Computed values

[r²SCAN] In2Ga2BAs5 (R3m): density of states within about 0.4 eV of the Fermi level = 0.042 states/eV per atom
[HSE06] MoCu2Ru2Ni3 (Pmm2): calculated band gap = 0.0 eV